compound; symmetry; case; functional; remark; result
orthorhombic ordered Ba0.5Sr0.5Hf0.5Ti0.5O3; Pmmm; -; revPBE; doubtful: it includes the strain energy of another functional's geometry; excess enthalpy over a mechanical mixture of P4/mmm BaSrTi2O6 and P4/mmm BaSrHf2O6 12.60 meV per atom
hexagonal NbC; P63/mmc; neutral Nb monovacancy, Nb-rich limit, 36-atom supercell; PBE; -; formation energy E_f 4.93 eV
rock-salt BaTe; Fm-3m; (110) surface, 12.3 Å film; PBEsol; -; calculated minimum direct band gap 1.138 eV
monoclinic PtSSe; P21/m; two-dimensional (2D) nanosheet, 2 layers thick; rev-vdW-DF2; -; VBM depth below vacuum 5.45 eV